{"compound": "rhombohedral B₈O", "space_group": "R3m", "method": "r²SCAN", "rigidity modulus [GPa]": 202, "modulus of elasticity [GPa]": 462}
{"compound": "triclinic Pt₄Bi₃Sb₅", "space_group": "P1̄", "method": "r²SCAN", "formation energy [eV atom⁻¹]": -0.4}
{"compound": "monoclinic TlMg₇RhSn₁₅O₄₀", "space_group": "Pm", "system": "(010)-oriented surface", "method": "r²SCAN", "specific surface energy [J/m^2]": 0.9}
{"compound": "hexagonal Ti₃Au₂C₂", "space_group": "P6₃mc", "system": "(0001)-oriented surface", "method": "r²SCAN", "remark": "on the second side of (0001), O next to Au, H to Au and Ti", "final-state energy for H₂O dissociation onto adjacent sites (r2SCAN) [eV]": 1.06}
{"compound": "orthorhombic MgFeGe₂", "space_group": "Pbam", "system": "(100)-oriented surface", "method": "r²SCAN", "work function φ [eV]": 3.9}
{"compound": "SrCu2Al", "space_group": "R-3m", "method": "r²SCAN", "rigidity modulus [GPa]": 29, "modulus of elasticity [GPa]": 76}
{"compound": "tetragonal Li₂GaRhTi₂O₈", "space_group": "P4₃2₁2", "method": "HSE", "calculated min. direct gap [eV]": 3.79}
{"compound": "rhombohedral Al₃V₃O₈", "space_group": "R3̄m", "method": "r²SCAN", "remark": "the magnetic order is undecided", "lowest energy among non-FM spin configurations, referenced to FM [meV per magnetic atom]": -197}
{"compound": "cubic Y₄Rh₃Pd₉", "space_group": "Pm3̄m", "method": "r²SCAN", "net magnetic moment μ [μ_B/atom]": 0.0}
{"compound": "tetragonal MoMn₇Sb₄", "space_group": "P4mm", "method": "r²SCAN", "remark": "the magnetic order is undecided", "net magnetic moment μ [μ_B/atom]": 0.1}
{"compound": "orthorhombic silver bismuth sulfide (AgBiS₂)", "space_group": "Pnma", "method": "r²SCAN", "rigidity modulus [GPa]": 11, "modulus of elasticity [GPa]": 31}
{"compound": "orthorhombic BiGeTe₃", "space_group": "Cmc2₁", "method": "optB86b-vdW", "net magnetic moment μ [μ_B/atom]": 0.0}